First-principles data

Ge₂SbAuTe₅ [P3m1] by SevenNet-l3i5 (machine-learned potential) -> ΔHf -0.08 eV atom⁻¹
Ga₂AlP₃ [Cmc2₁], 44% unlike-species pairs, Cmc21 ordering by RPBE (remark: doubtful: it includes the strain energy of another functional's geometry) -> ΔHf -0.47 eV atom⁻¹